DFT results

## glassy Ta3N5, reaction Ta-N + HBr → Ta-Br + H-N of one molecule with one Ta-N bond, single representative site, r(Ta–N) = 2.12 Å, 6 N on the attacked Ta, 4 Ta on the leaving N, angles to the bond 88°/99°/171°
PBE0-D3(BJ) on r2SCAN+rVV10 geometries results
remark: a learned potential made the glass
calculated gap of the cell at Γ (before the molecule comes): 2.97 eV
calculated gap of the cell at Γ (with the molecule beside it, before it reacts): 2.97 eV
calculated gap of the cell at Γ (in the product): 2.91 eV

## glassy Zn2SiO4, reaction Zn-O + H2 → Zn-H + H-O of one molecule with one Zn-O bond, site: one bond selected for low TS energy, length: 3.4 Å, attacked Zn neighbours: 3 O, leaving O neighbours: 1 Si + 1 Zn, angles to the bond at O: 107°, 120°
PBE0-D3(BJ) on r2SCAN+rVV10 geometries results
remark: a learned potential made the glass
calculated gap of the cell at Γ (before the molecule comes): 4.72 eV
calculated gap of the cell at Γ (with the molecule beside it, before it reacts): 4.82 eV

## amorphous TeO2, reaction Te-O + HF → Te-F + H-O of one molecule with one Te-O bond, at one 2.13 Å bond picked for a low transition state, with the attacked Te bonded to 4 O, and the leaving O to 2 Te at an angle of 112° to the bond
r2SCAN+rVV10 results
remark: a learned potential made the glass
calculated gap of the cell at Γ (before the molecule comes): 3.04 eV

## borophosphosilicate glass with three B and two P to 14 Si (modelled as Si28B6P4O75), reaction B-O + H2S → B-SH + H-O of one molecule with one B-O bond, at one 1.37 Å bond picked for a low transition state, with the attacked B bonded to 3 O, and the leaving O to 1 B and 1 Si at an angle of 127° to the bond
PBE0-D3(BJ) on r2SCAN+rVV10 geometries results
remark: the glass is a bond-switching model
calculated gap of the cell at Γ (before the molecule comes): 7.81 eV
calculated gap of the cell at Γ (with the molecule beside it, before it reacts): 6.48 eV
calculated gap of the cell at Γ (at the transition state): 7.14 eV
calculated gap of the cell at Γ (in the product): 6.49 eV

## porous low-k organosilicate glass (SiCOH) with two methyl groups per three Si atoms (simulated as Si27C18O45H54), reaction Si-CH3 + H2S → Si-SH + CH4 of one molecule with one Si-CH3 bond, one site picked for a low-lying TS, d(Si–C) = 1.84 Å, attacked Si bound to 3 O + 1 C, leaving C to 3 H + 1 Si, ∠Si–C–X = 111°, 111°, 112°
PBE0-D3(BJ) on r2SCAN+rVV10 geometries results
remark: the glass is a bond-switching model
calculated gap of the cell at Γ (before the molecule comes): 7.77 eV
calculated gap of the cell at Γ (with the molecule beside it, before it reacts): 6.75 eV
calculated gap of the cell at Γ (at the transition state): 5.95 eV
calculated gap of the cell at Γ (in the product): 6.89 eV

## glassy Si2N2O, reaction Si-O + H2S → Si-SH + H-O of one molecule with one Si-O bond, scission of one 1.63 Å bond chosen for its low-lying transition state, with 3 O and 1 N around the attacked silicon and 2 Si subtending 122° at the leaving oxygen
PBE0-D3(BJ) on r2SCAN+rVV10 geometries results
remark: a learned potential made the glass; the attacked bond doesn't fully break
calculated gap of the cell at Γ (at the transition state): 5.96 eV
calculated gap of the cell at Γ (in the product): 5.83 eV

## amorphous La2Si2O7, reaction Si-O + HF → Si-F + H-O of one molecule with one Si-O bond, at one 1.63 Å bond picked for a low transition state, with the attacked Si bonded to 4 O, and the leaving O to 1 Si and 2 La at angles of 94° and 133° to the bond
r2SCAN+rVV10 results
remark: a learned potential made the glass; the molecule splits at another bond first; the attacked bond doesn't fully break
calculated gap of the cell at Γ (in the product): 4.85 eV

## glassy InGaZnO4, reaction In-O + HBr → In-Br + H-O of one molecule with one In-O bond, one site picked for a low TS, d(In–O) = 2.19 Å, CN(attacked In) = 6 O, CN(leaving O) = 1 Zn + 3 In, angles to the bond at O = 93°, 98°, 128°
PBE0-D3(BJ) on r2SCAN+rVV10 geometries results
remark: a learned potential made the glass; the molecule falls apart with no barrier; the attacked bond doesn't fully break
calculated gap of the cell at Γ (in the product): 3.21 eV

## glassy Hf2Si2O5N2, reaction Si-N + HCl → Si-Cl + H-N of one molecule with one Si-N bond, for a single 1.7 Å bond selected for its low transition-state energy, attacked Si coordinated by 3 O and 1 N, leaving N by 2 Si and 2 Hf at 88°, 121° and 142° to that bond
PBE0-D3(BJ) on r2SCAN+rVV10 geometries results
remark: a learned potential made the glass; the highest of 2 saddles; the attacked bond doesn't fully break
calculated gap of the cell at Γ (at the transition state): 5.01 eV

## glassy Zr2Al2O7, reaction Zr-O + HCl → Zr-Cl + H-O of one molecule with one Zr-O bond, site: one bond selected for low TS energy, length: 2.06 Å, attacked Zr neighbours: 7 O, leaving O neighbours: 1 Al + 2 Zr, angles to the bond at O: 101°, 137°
PBE0-D3(BJ) on r2SCAN+rVV10 geometries results
remark: a learned potential made the glass; the molecule falls apart with no barrier; the attacked bond doesn't fully break
calculated gap of the cell at Γ (in the product): 5.83 eV

## amorphous SiO2 (OH/Si = 1/6, modeled as Si36O75H6), reaction Si-OH + CH3OH → Si-OCH3 + H2O of one molecule with one Si-OH bond, cleavage of one 1.61 Å bond chosen for a low-lying transition state, between an attacked Si bonded to 4 O and a leaving O bonded to 1 H and 1 Si with a bond angle of 120°
PBE0-D3(BJ) on r2SCAN+rVV10 geometries results
remark: the glass is a bond-switching model
calculated gap of the cell at Γ (before the molecule comes): 8.18 eV
calculated gap of the cell at Γ (with the molecule beside it, before it reacts): 7.23 eV
calculated gap of the cell at Γ (at the transition state): 7.99 eV
calculated gap of the cell at Γ (in the product): 7.41 eV

## glassy HfSiO4, reaction Si-O + H2S → Si-SH + H-O of one molecule with one Si-O bond, scissile Si–O bond of 1.61 Å, picked for low TS and product energy, attacked Si bound to 4 O, leaving O bound to 1 Si and 1 Hf at an angle of 137° to the bond
r2SCAN+rVV10 results
remark: a learned potential made the glass; the attacked bond doesn't fully break
calculated gap of the cell at Γ (in the product): 3.90 eV

## amorphous hydrogenated carbon (a-C:H) containing 36 at.% hydrogen (C96H54 model), reaction C=C + HCl → C(Cl)-CH of one molecule with one C=C bond, at a typical 1.32 Å C=C bond, attacked C bonded to 3 C, the other C bonded to 3 C at 116° and 126° to the bond
PBE0-D3(BJ) on r2SCAN+rVV10 geometries results
remark: the glass is a bond-switching model
calculated gap of the cell at Γ (before the molecule comes): 3.52 eV
calculated gap of the cell at Γ (with the molecule beside it, before it reacts): 3.42 eV
calculated gap of the cell at Γ (at the transition state): 2.73 eV
calculated gap of the cell at Γ (in the product): 3.40 eV

## glassy GeSe2, reaction Ge-Se + HCl → Ge-Cl + H-Se of one molecule with one Ge-Se bond, one scissile bond of 2.44 Å selected for a low-lying transition state, with 2 Se around the target Ge and 2 Ge around the leaving Se, whose other bond is at 94° to it
r2SCAN+rVV10 results
remark: a learned potential made the glass; the attacked bond doesn't fully break
calculated gap of the cell at Γ (at the transition state): 1.24 eV
calculated gap of the cell at Γ (in the product): 1.40 eV

## low-k organosilicate glass (SiCOH) with a 1:1 CH3:Si ratio (Si22C22O33H66 supercell), reaction Si-O + CH3OH → Si-OCH3 + H-O of one molecule with one Si-O bond, scission of one 1.63 Å bond chosen for its low-lying transition state, with 3 O and 1 C around the attacked silicon and 2 Si subtending 132° at the leaving oxygen
PBE0-D3(BJ) on r2SCAN+rVV10 geometries results
remark: the glass is a bond-switching model
calculated gap of the cell at Γ (before the molecule comes): 7.60 eV
calculated gap of the cell at Γ (with the molecule beside it, before it reacts): 7.25 eV
calculated gap of the cell at Γ (in the product): 7.72 eV

## phosphorus-doped oxide (PSG) with 1 P per 8 Si (Si32P4O74 cell), reaction P=O + HCl → P(Cl)-OH of one molecule with one P=O bond, double bond of 1.45 Å with low transition-state and product energies, the attacked P in 4-fold O coordination, the double-bonded O in 1-fold P coordination
PBE0-D3(BJ) on r2SCAN+rVV10 geometries results
remark: the glass is a bond-switching model
calculated gap of the cell at Γ (before the molecule comes): 7.79 eV
calculated gap of the cell at Γ (with the molecule beside it, before it reacts): 7.17 eV
calculated gap of the cell at Γ (in the product): 7.46 eV